First-principles data

Pb6Sn2Se3Te5 (Amm2)
functional: HSE
remark: doubtful: the step to a band edge, which was taken from another method's bands, may not hold here
calculated band gap: 0.00 eV

ordered Hf0.5Zr0.5O2(100) surface (Pmmn), film thickness 5.4 Å
functional: PBE0@PBE
calculated band gap: 5.06 eV